We ran optB88-vdW//rev-vdW-DF2 on the surface reaction CHCHCCHC_ads → CCHCCHC_ads + H_ads on single-crystal Rh(111) (remark: the same calculation in rev-vdW-DF2 missed its lab check) and found that its activation barrier relative to the adsorbed reactant is 0.86 eV. We ran DFT-r2SCAN on Hf$_{0.5}$Zr$_{0.5}$O$_2$ in the monoclinic P21/c phase, Ta substituting on 3.12% of cation sites and N on 1.56% of anion sites (fully relaxed Zr$_{16}$Hf$_{15}$TaO$_{63}$N supercell, one special quasi-random structure) (remark: not checked against measurements) and found that its ΔE vs. Pca2_1 is -58.4 meV per formula unit.